Calculated properties

When BaPbSn2O6 (Pmm2) is calculated with HSE06, the calculated band gap is 2.6 eV.
When orthorhombic La4CaSrO8 (Amm2, no. 38) is calculated with SevenNet-l3i5 (machine-learned potential), the lowest optical phonon at the zone centre (negative if imaginary) is -65.50 cm⁻¹.
When orthorhombic Cs3SbO4 (Imm2, no. 44) is calculated with BEEF-vdW (remark: doubtful), the hole mass (harmonic mean over directions) is 6.136 m_e.
We ran rev-vdW-DF2 on CuInI4 (C2/m) (at 4 GPa) and found that its volume is 29 Å³ per atom.